Calculated properties

TlBiSSe (space group C2/m) | AM05 | formation energy: -0.46 eV per atom
HfZrTi2Se8 (space group P3m1), +1% biaxial strain in the (0001) plane | rev-vdW-DF2 | volume: 23.5 Å³ per atom